Calculated properties

Calculations on Na substituting for Ba in rhombohedral BaBiO3 (space group R-3) (1 in 6) with HSE06 hybrid DFT (remark: doubtful: the cell isn't fully relaxed) yield a mean density of states in a window of roughly ±0.4 eV centred on E_F of 0.056 states/eV per atom.